Simulation summary

| formula | symmetry | case | theory | remark | result |
|---|---|---|---|---|---|
| thortveitite-type indium pyrosilicate | - | Hg substituting for In, substitution level 1/6 | HSE | - | calculated width of the largest electronic gap close to E_F 2.959 eV; calculated occupied-unoccupied gap 1.244 eV; net μ_spin per cell 1 μ_B; maximum atom-resolved spin moment 0.252 μ_B |
| triclinic Ni2Br3Cl | P1, no. 1 | - | Hartree-Fock | - | calculated bandgap 12.80 eV |
| rhombohedral gold silicide Au6Si | R-3, no. 148 | - | v2-sregTM | - | reflectance (589 nm) 65.14 %; refractive index at 589 nm 1.672; optical extinction coefficient at a wavelength of 589 nm 3.471; refractive index at 193 nm 1.696; optical extinction coefficient at a wavelength of 193 nm 1.685 |
| (101)-oriented anti-rutile dititanium nitride surface | - | 5.1 Å thick film | r²SCAN | - | γ_surf 2.63 J m⁻² |
| intermetallic MoNi2 | - | (001) slab, t_film ≈ 8 Å, surface ∥ parent {0001}_hex, Pd replacing the outermost Ni | GAM | doubtful: the average over energy may be far from the value at the Fermi level itself, and can even change the other way | D(E) averaged from about 0.2 eV below to about 0.2 eV above E_F 0.955 states/eV per atom |
| BaAl2Ti2O8 | P-3 | (10-11) surface, 8.2 Å film | HSE | - | calculated bandgap 5.71 eV |
| rhombohedral tin selenide Sn3Se4 | R-3m, no. 166 | neutral Sn vacancy (site 1 of 2), 28-atom supercell | r2SCAN+rVV10 | - | D(E) averaged from about 0.4 eV below to about 0.4 eV above E_F 0.393 states/eV per atom |
| Ni2AlGe3 | C2221 | - | SevenNet-l3i5 (machine-learned potential) | - | isotropic shear modulus μ (Hill approximation) 33.44 GPa; Young's modulus (Voigt–Reuss–Hill average) 91.83 GPa; Hill-averaged Poisson ratio 0.373; aggregate compressional wave velocity V_P 4.948 km/s; polycrystalline transverse sound velocity 2.226 km/s; Debye temperature from elastic constants 304.0 K |
| monoclinic Ti2SeS5 | Pm, no. 6 | - | HSE06+D3 | - | volume 19.1 Å3/atom |
| monoclinic Ta2Nb4As3P3 | Cm, no. 8 | W substituting for Nb (site 1 of 4), substitution level 1/12 | PET-OMat-S (machine-learned potential) | - | substitution energy 1.36 eV |
| (100)-oriented tetragonal lead telluride PbTe3 surface | P4/nmm, no. 129 | 11.2 Å thick film | HSE12 | - | calculated bandgap 0.00 eV |
| (11-20)-oriented trigonal intermetallic Ni2In3 surface | P-3m1, no. 164 | 4.4 Å thick film | r2SCAN+rVV10 | - | calculated bandgap 0.00 eV |
| trigonal thallium nickel gallium fluoride TlNiGaF6 | P312, no. 149 | - | PET-OMat-S (machine-learned potential) | - | bulk modulus K 39 GPa |
| Cd5ZnS3Te3 | Cm | neutral Cd interstitial, 36-atom cell, from the pure elements | HSE | doubtful: it includes the strain energy of another functional's geometry | energy of formation 2.39 eV |
| trigonal tantalum disilicide | P3212, no. 153 | Cu substituting for Si, substitution level 1/18 | GGA-PBEsol | - | D(E) averaged from about 0.4 eV below to about 0.4 eV above E_F 0.274 states/eV per atom |
| tetragonal potassium manganese trichloride | P4/mbm, no. 127 | - | BLYP | not the ground state; doubtful | hole effective mass (harmonic mean over directions) 0.819 m0 |